Relaxed structures from a DFT study of HCOOH adsorbed on Mo(110) precovered with 1.7 C6H6 per nm²

They can include metastable forms and reference structures, such as a clean host or a free molecule. Learned potentials proposed many of the starting structures, and made any amorphous part.

A slab (C19H20Mo100O2), relaxed in rev-vdW-DF2 with the first 50 atoms held:
141
Lattice="13.6343 0 0 -4.5448 12.8545 0 0 0 22.5" pbc="T T F"
Mo 0 0 6
Mo 2.727 0 6
Mo 5.454 0 6
Mo 8.181 0 6
Mo 10.907 0 6
Mo -0.909 2.571 6
Mo 1.818 2.571 6
Mo 4.545 2.571 6
Mo 7.272 2.571 6
Mo 9.998 2.571 6
Mo -1.818 5.142 6
Mo 0.909 5.142 6
Mo 3.636 5.142 6
Mo 6.363 5.142 6
Mo 9.089 5.142 6
Mo -2.727 7.713 6
Mo 0 7.713 6
Mo 2.727 7.713 6
Mo 5.454 7.713 6
Mo 8.181 7.713 6
Mo -3.636 10.284 6
Mo -0.909 10.284 6
Mo 1.818 10.284 6
Mo 4.545 10.284 6
Mo 7.272 10.284 6
Mo 0.909 1.286 8.226
Mo 3.636 1.286 8.226
Mo 6.363 1.286 8.226
Mo 9.089 1.286 8.226
Mo 11.816 1.286 8.226
Mo 0 3.856 8.226
Mo 2.727 3.856 8.226
Mo 5.454 3.856 8.226
Mo 8.181 3.856 8.226
Mo 10.907 3.856 8.226
Mo -0.909 6.427 8.226
Mo 1.818 6.427 8.226
Mo 4.545 6.427 8.226
Mo 7.272 6.427 8.226
Mo 9.999 6.427 8.226
Mo -1.818 8.998 8.226
Mo 0.909 8.998 8.226
Mo 3.636 8.998 8.226
Mo 6.363 8.998 8.226
Mo 9.089 8.998 8.226
Mo -2.727 11.569 8.226
Mo 0 11.569 8.226
Mo 2.727 11.569 8.226
Mo 5.454 11.569 8.226
Mo 8.181 11.569 8.226
Mo 0.02 0.004 10.447
Mo 8.189 0.045 10.404
Mo 4.552 2.556 10.44
Mo 10.008 2.568 10.438
Mo -1.813 5.132 10.44
Mo 0.899 5.149 10.447
Mo 6.379 5.149 10.447
Mo -0.003 7.681 10.409
Mo -3.635 10.299 10.448
Mo 7.278 10.278 10.443
Mo 1.818 2.565 10.476
Mo 7.266 2.591 10.461
Mo 12.715 2.568 10.461
Mo 3.65 5.132 10.46
Mo 9.1 5.129 10.47
Mo 2.725 7.709 10.472
Mo 5.436 7.712 10.457
Mo 8.156 7.717 10.453
Mo 10.9 7.714 10.476
Mo -0.887 10.27 10.473
Mo 1.829 10.271 10.472
Mo 4.549 10.285 10.474
Mo -1.794 12.831 10.453
Mo 0.908 12.844 10.48
Mo 6.387 12.847 10.464
Mo 9.124 1.296 12.55
Mo 0.929 1.256 12.56
Mo 11.849 1.279 12.587
Mo 8.192 3.824 12.593
Mo 2.721 3.882 12.579
Mo 1.826 6.41 12.585
Mo 4.536 6.444 12.585
Mo 7.277 6.417 12.575
Mo 9.96 6.418 12.583
Mo 0.892 8.945 12.595
Mo -1.826 8.963 12.554
Mo -2.689 11.538 12.586
Mo 2.805 11.586 12.611
Mo 5.418 11.611 12.595
Mo 3.683 1.255 12.694
Mo 6.405 1.257 12.73
Mo 0.037 3.824 12.744
Mo 5.461 3.855 12.679
Mo 10.924 3.857 12.695
Mo -0.887 6.396 12.679
Mo 3.668 8.95 12.701
Mo 6.372 9.016 12.69
Mo 9.124 8.98 12.746
Mo -0.012 11.505 12.672
Mo 8.194 11.552 12.676
O 0.892 10.306 14.284
C 2.218 10.719 14.547
C 3.894 3.123 14.603
C 11.097 5.572 14.613
C 6.593 10.78 14.611
C 6.346 2.922 14.846
H 3.011 3.76 14.843
O 3.043 9.513 14.806
C 4.905 0.883 14.915
C 6.231 1.472 14.929
C 3.728 1.695 14.876
C 12.126 3.334 14.853
C 5.182 3.757 14.871
C -0.183 3.934 14.935
C 10.943 4.146 14.885
C -0.083 5.383 14.891
C -1.246 6.217 14.867
H 10.202 6.188 14.86
C 7.619 8.544 14.88
C 8.944 9.136 14.934
C 6.435 9.35 14.877
C 9.053 10.586 14.85
H 5.706 11.403 14.871
C 7.885 11.418 14.864
H 12.037 2.292 15.185
H 7.299 3.36 15.172
H 0.862 5.823 15.23
H 7.529 7.502 15.21
H -3.632 11.025 15.182
H 2.809 1.332 15.341
H 10.032 3.765 15.347
H 5.225 4.752 15.316
H -1.211 7.204 15.333
H 2.488 8.835 15.253
H 5.521 8.983 15.346
H 7.926 12.404 15.329
H 0.261 12.711 15.279
H 7.048 0.911 15.388
H 0.612 3.372 15.431
H 9.746 8.583 15.428
H 2.234 11.312 15.482

A slab (C19H20Mo100O2), relaxed in rev-vdW-DF2 with the first 50 atoms held:
141
Lattice="13.6343 0 0 -4.5448 12.8545 0 0 0 22.5" pbc="T T F"
Mo 0 0 6
Mo 2.727 0 6
Mo 5.454 0 6
Mo 8.181 0 6
Mo 10.907 0 6
Mo -0.909 2.571 6
Mo 1.818 2.571 6
Mo 4.545 2.571 6
Mo 7.272 2.571 6
Mo 9.998 2.571 6
Mo -1.818 5.142 6
Mo 0.909 5.142 6
Mo 3.636 5.142 6
Mo 6.363 5.142 6
Mo 9.089 5.142 6
Mo -2.727 7.713 6
Mo 0 7.713 6
Mo 2.727 7.713 6
Mo 5.454 7.713 6
Mo 8.181 7.713 6
Mo -3.636 10.284 6
Mo -0.909 10.284 6
Mo 1.818 10.284 6
Mo 4.545 10.284 6
Mo 7.272 10.284 6
Mo 0.909 1.286 8.226
Mo 3.636 1.286 8.226
Mo 6.363 1.286 8.226
Mo 9.089 1.286 8.226
Mo 11.816 1.286 8.226
Mo 0 3.856 8.226
Mo 2.727 3.856 8.226
Mo 5.454 3.856 8.226
Mo 8.181 3.856 8.226
Mo 10.907 3.856 8.226
Mo -0.909 6.427 8.226
Mo 1.818 6.427 8.226
Mo 4.545 6.427 8.226
Mo 7.272 6.427 8.226
Mo 9.999 6.427 8.226
Mo -1.818 8.998 8.226
Mo 0.909 8.998 8.226
Mo 3.636 8.998 8.226
Mo 6.363 8.998 8.226
Mo 9.089 8.998 8.226
Mo -2.727 11.569 8.226
Mo 0 11.569 8.226
Mo 2.727 11.569 8.226
Mo 5.454 11.569 8.226
Mo 8.181 11.569 8.226
Mo 7.295 2.58 10.448
Mo 10.01 2.55 10.449
Mo -1.812 5.137 10.438
Mo 3.63 5.127 10.434
Mo 5.455 7.705 10.427
Mo 8.161 7.704 10.423
Mo 1.797 10.285 10.445
Mo 0.925 12.849 10.44
Mo 2.757 0.014 10.453
Mo 8.184 0.014 10.458
Mo 1.798 2.588 10.455
Mo 4.566 2.564 10.47
Mo 12.713 2.568 10.459
Mo 6.346 5.137 10.458
Mo 9.086 5.141 10.473
Mo 0.894 5.166 10.466
Mo -2.719 7.704 10.46
Mo 0.004 7.727 10.46
Mo 2.732 7.703 10.463
Mo -3.635 10.28 10.46
Mo -0.923 10.276 10.465
Mo 4.543 10.286 10.471
Mo 7.286 10.276 10.454
Mo -4.527 12.839 10.472
Mo 6.39 12.844 10.473
Mo 0.921 1.29 12.578
Mo 3.615 1.347 12.598
Mo 9.122 1.265 12.592
Mo 11.871 1.251 12.605
Mo 8.201 3.842 12.559
Mo 2.74 3.852 12.56
Mo 5.483 3.864 12.599
Mo 1.816 6.4 12.594
Mo 9.985 6.468 12.577
Mo 0.905 8.992 12.573
Mo 3.592 9.001 12.578
Mo 9.097 8.963 12.572
Mo -1.833 9.079 12.644
Mo 5.513 11.545 12.572
Mo -2.631 11.636 12.637
Mo 6.38 1.292 12.67
Mo 10.937 3.832 12.676
Mo -0.926 6.436 12.693
Mo 4.53 6.407 12.66
Mo 7.301 6.402 12.731
Mo 6.33 8.916 12.672
Mo 2.787 11.533 12.734
Mo 8.151 11.511 12.679
Mo 0.076 11.599 12.695
Mo 0.017 3.842 12.757
O 9.012 10.189 14.321
C -3.234 10.224 14.442
C 4.883 0.573 14.612
C 11.143 5.708 14.603
C 4.688 8.096 14.604
C 7.346 0.391 14.789
C 5.653 5.815 14.771
H 10.261 6.343 14.849
C 4.492 6.668 14.842
H 3.99 1.19 14.868
C 6.17 1.217 14.857
C 12.133 3.453 14.896
C -0.171 4.031 14.944
C 10.961 4.277 14.858
C -0.042 5.479 14.857
C -1.198 6.331 14.88
C 6.992 6.387 14.927
C 7.121 7.822 14.943
H 3.807 8.732 14.853
C 5.994 8.696 14.878
C 1.381 11.201 14.916
O -2.856 11.586 14.863
C 2.699 11.793 14.92
C 0.194 11.995 14.877
H 8.302 0.839 15.101
H 5.527 4.771 15.097
H -3.692 12.057 15.091
H 12.029 2.421 15.247
H 0.913 5.908 15.19
H -2.879 9.539 15.237
H 6.217 2.203 15.322
H 10.042 3.922 15.329
H 3.576 6.308 15.315
H 8.068 8.245 15.28
H 6.063 9.689 15.328
H 1.296 10.166 15.264
H -0.718 11.629 15.345
H 0.631 3.461 15.418
H 7.762 5.791 15.423
H -1.143 7.311 15.357
H 3.517 11.255 15.404

A slab (C19H20Mo100O2), relaxed in rev-vdW-DF2 with the first 50 atoms held:
141
Lattice="13.6343 0 0 -4.5448 12.8545 0 0 0 22.5" pbc="T T F"
Mo 0 0 6
Mo 2.727 0 6
Mo 5.454 0 6
Mo 8.181 0 6
Mo 10.907 0 6
Mo -0.909 2.571 6
Mo 1.818 2.571 6
Mo 4.545 2.571 6
Mo 7.272 2.571 6
Mo 9.998 2.571 6
Mo -1.818 5.142 6
Mo 0.909 5.142 6
Mo 3.636 5.142 6
Mo 6.363 5.142 6
Mo 9.089 5.142 6
Mo -2.727 7.713 6
Mo 0 7.713 6
Mo 2.727 7.713 6
Mo 5.454 7.713 6
Mo 8.181 7.713 6
Mo -3.636 10.284 6
Mo -0.909 10.284 6
Mo 1.818 10.284 6
Mo 4.545 10.284 6
Mo 7.272 10.284 6
Mo 0.909 1.286 8.226
Mo 3.636 1.286 8.226
Mo 6.363 1.286 8.226
Mo 9.089 1.286 8.226
Mo 11.816 1.286 8.226
Mo 0 3.856 8.226
Mo 2.727 3.856 8.226
Mo 5.454 3.856 8.226
Mo 8.181 3.856 8.226
Mo 10.907 3.856 8.226
Mo -0.909 6.427 8.226
Mo 1.818 6.427 8.226
Mo 4.545 6.427 8.226
Mo 7.272 6.427 8.226
Mo 9.999 6.427 8.226
Mo -1.818 8.998 8.226
Mo 0.909 8.998 8.226
Mo 3.636 8.998 8.226
Mo 6.363 8.998 8.226
Mo 9.089 8.998 8.226
Mo -2.727 11.569 8.226
Mo 0 11.569 8.226
Mo 2.727 11.569 8.226
Mo 5.454 11.569 8.226
Mo 8.181 11.569 8.226
Mo 2.743 0.012 10.42
Mo 5.444 0.007 10.447
Mo 4.556 2.572 10.435
Mo -1.811 5.139 10.446
Mo 6.376 5.139 10.437
Mo 8.155 7.702 10.433
Mo 4.556 10.285 10.434
Mo 8.185 0.005 10.473
Mo 10.005 2.549 10.45
Mo 1.81 2.581 10.471
Mo 7.272 2.582 10.459
Mo 12.712 2.57 10.454
Mo 3.648 5.134 10.469
Mo 9.105 5.123 10.466
Mo 0.894 5.168 10.456
Mo -0.004 7.727 10.458
Mo 2.722 7.695 10.451
Mo 5.427 7.707 10.452
Mo 10.909 7.701 10.47
Mo -3.631 10.274 10.463
Mo -0.907 10.282 10.463
Mo 1.832 10.269 10.454
Mo 7.282 10.287 10.485
Mo -4.528 12.842 10.479
Mo 6.401 12.848 10.458
Mo 0.916 1.289 12.56
Mo 9.124 1.275 12.565
Mo 11.855 1.259 12.597
Mo 8.2 3.828 12.584
Mo 2.702 3.887 12.578
Mo 1.824 6.432 12.58
Mo 4.564 6.401 12.581
Mo 7.276 6.397 12.555
Mo 9.95 6.451 12.597
Mo 9.096 8.937 12.629
Mo 0.874 9.003 12.581
Mo 0.066 11.555 12.573
Mo 2.702 11.558 12.58
Mo -2.627 11.666 12.597
Mo 3.677 1.3 12.668
Mo 6.405 1.27 12.748
Mo 5.463 3.845 12.692
Mo 10.926 3.849 12.683
Mo -0.928 6.422 12.694
Mo 6.343 8.938 12.701
Mo 3.643 8.996 12.688
Mo -1.848 9.063 12.664
Mo 8.2 11.519 12.677
Mo 5.497 11.552 12.681
Mo 0.027 3.833 12.753
O 9.132 10.137 14.338
C -3.096 10.041 14.459
C 3.86 3.054 14.603
C 11.111 5.617 14.612
C 3.772 10.688 14.606
H 2.975 3.685 14.846
C 4.871 8.487 14.844
O -2.621 11.405 14.815
C 4.873 0.81 14.863
C 6.202 1.4 14.935
C 3.693 1.624 14.858
C 6.314 2.85 14.862
C 12.124 3.37 14.855
C 5.148 3.689 14.873
C -0.182 3.964 14.938
C 10.946 4.188 14.869
C -0.073 5.413 14.886
H 10.22 6.24 14.861
C -1.232 6.253 14.881
C 6.175 9.126 14.908
C 3.66 9.258 14.877
C 6.229 10.578 14.91
H 2.857 11.275 14.852
C 5.043 11.365 14.872
H 12.032 2.329 15.188
H 7.259 3.288 15.207
H 0.876 5.849 15.221
H 4.817 7.438 15.163
H -3.389 11.872 15.219
H 0.228 12.624 15.195
H 2.778 1.251 15.322
H 10.032 3.817 15.336
H 2.761 8.849 15.34
H -2.844 9.394 15.32
H 7.15 11.036 15.277
H 5.043 12.363 15.316
H 6.994 0.842 15.44
H 0.609 3.399 15.437
H 5.188 4.667 15.354
H -1.191 7.236 15.353
H 7.011 8.579 15.35
